Calculated properties

When the etch step *NH + HF(g) → F (on 1 Ga) + *NH-H (HF splitting its H-F bond; once the site has reacted with 1 HF) on clean (10-10) facet of GaN (0.99 nm² cell) is calculated with r2SCAN+rVV10 (remark: charges from the smooth valence density), the Σq_Bader (gas-derived atoms, TS) is -0.11 e and the q_Bader summed over the atoms from the gas (adsorbed product state) is -0.24 e. When the etch step *NH + HF(g) → F (on 1 Al) + *NH-H (HF splitting its H-F bond) on AlN(10-10) with each surface Al terminated by one F and each surface N by one H (0.93 nm² cell) is calculated with r2SCAN+rVV10 (remark: the product has a lower form; charges from the smooth valence density), the q_Bader summed over the atoms from the gas (adsorbed product state) is -0.31 e. We ran r2SCAN+rVV10 on the etch step CF4(g) → CF3 (on 1 O) + F (on 1 Ga and 1 Zn) (CF4 breaking its C-F bond) on amorphous InGaZnO4 (bare surface) (1.16 nm² cell) (remark: one patch of a glass that a learned potential made; charges from the smooth valence density) and found that its Σq_Bader (gas-derived atoms, TS) is -0.20 e and its q_Bader summed over the atoms from the gas (adsorbed product state) is -0.21 e. We ran r2SCAN+rVV10 on the etch step HF(g) → F (on 1 Zr) + H (on 1 O) (HF splitting its H-F bond, starting over Zr and O) on monoclinic ZrO2 (001) surface without adsorbates (1.07 nm² cell) (remark: the surface is metastable, as it has a lower form; charges from the smooth valence density) and found that its q_Bader summed over the atoms from the gas (adsorbed product state) is -0.07 e.